r2SCAN meta-GGA predicts that Sc3HfH8 [R-3m] has a magnetic moment of 0.00 μB per atom.

r2SCAN meta-GGA gives BaTi2As2 [I4/mmm, #139] (remark: the magnetic order is undecided) a magnetic moment of 0.00 μB per atom.

r2SCAN meta-GGA predicts that TiTaN3 [R3c, #161] has a magnetic moment of 0.00 μB per atom.

r2SCAN meta-GGA predicts that Cu4PdAl5O10 [C2/m, #12] (remark: the magnetic order is undecided) has a magnetic moment of 0.02 μB per atom.

r2SCAN meta-GGA gives KPd2Cu3 [P6/mmm] a magnetic moment of 0.00 μB per atom.

r²SCAN+rVV10 gives Co2Zn3Sb4 [P6_3/mmc, #194] a magnetic moment of 0.00 μB per atom.

r²SCAN+rVV10 predicts that GeS3 [C222_1, #20] has a magnetic moment of 0.00 μB per atom.

r2SCAN meta-GGA predicts that ZnGeF4 [P-1, #2] has a magnetic moment of 0.00 μB per atom.

r²SCANh gives Na2HfS3 [C2/c, #15] a magnetic moment of 0.00 μB per atom.

r2SCAN meta-GGA gives Co2ZnSi [Fm-3m, #225] a magnetic moment of 0.00 μB per atom.

r2SCAN meta-GGA gives trigonal V6C5 a magnetic moment of 0.00 μB per atom.

r2SCAN meta-GGA gives TiRuO4 [I4_1/a, #88] a magnetic moment of 0.00 μB per atom.

r2SCAN meta-GGA predicts that ordered In0.6Al0.4N [Cmc2_1, #36] has a magnetic moment of 0.00 μB per atom.

r²SCAN+U gives Cu3Co9O16 [P-4m2, #115] a magnetic moment of 0.07 μB per atom.

r2SCAN meta-GGA gives CuFe2S4 [R3m, #160] a magnetic moment of 0.00 μB per atom.

revTPSS predicts that Mg3Co2 [P4_132, #213] has a magnetic moment of 0.54 μB per atom.

r2SCAN meta-GGA predicts that SrIn2RuO6 [Pnma] has a magnetic moment of 0.00 μB per atom.

r2SCAN meta-GGA gives ScFeAl2 [Cmcm] (remark: the magnetic order is undecided) a magnetic moment of 0.00 μB per atom.

r2SCAN meta-GGA gives HfMnNiZn2Ge4 [P-4m2, #115] a magnetic moment of 0.00 μB per atom.

r2SCAN meta-GGA predicts that TaW2N5 [P3m1, #156] has a magnetic moment of 0.00 μB per atom.

r²SCAN+U gives CrOsO4 [Pnc2] a magnetic moment of 0.00 μB per atom.

r²SCAN+rVV10 predicts that InMoO6 [C2/m] (remark: the magnetic order is undecided) has a magnetic moment of 0.06 μB per atom.

r2SCAN meta-GGA predicts that Ir2Au3 [Pmmn, #59] has a magnetic moment of 0.00 μB per atom.

r2SCAN meta-GGA gives HfFeCu2 [P1, #1] (remark: the magnetic order is undecided) a magnetic moment of 0.46 μB per atom.

r2SCAN meta-GGA gives Ba2AgSbO5 [Cmcm, #63] a magnetic moment of 0.00 μB per atom.

r2SCAN meta-GGA predicts that Sc3GaN4 [P3m1] (remark: the magnetic order is undecided) has a magnetic moment of 0.01 μB per atom.

r²SCAN+rVV10 gives MoSiO5 [P21] a magnetic moment of 0.00 μB per atom.

r²SCAN+rVV10 predicts that In2Se3 [P-3m1] has a magnetic moment of 0.00 μB per atom.

r²SCAN+rVV10 gives YTi3Sb4 [Fmmm, #69] a magnetic moment of 0.00 μB per atom.

r2SCAN meta-GGA gives MnPd2 [P-3m1, #164] a magnetic moment of 0.00 μB per atom.

r2SCAN meta-GGA predicts that ThCuAsSe [Pnma, #62] has a magnetic moment of 0.00 μB per atom.

r²SCAN+rVV10 gives CuF2 [P4_122, #91] a magnetic moment of 0.00 μB per atom.